Computed values

compound; method; new Hf–C bond length in the first product [angstrom]; MBO of the newly formed Hf–C bond in product 1; Hirshfeld partial charge on the Hf atom of the first product [e]; Zn-F distance (new bond, second product) [angstrom]; Mayer bond order (MBO) of the newly formed Zn–F bond in the second product; net charge on Zn in the second product from Hirshfeld population analysis [e]
the gas-phase ligand exchange Hf(C2H5)F3 + Zn(C2H5)2 → Hf(C2H5)2F2 + Zn(C2H5)F; ωB97X-D3(BJ); 2.21; 0.99; 0.86; 1.76; 0.79; 0.56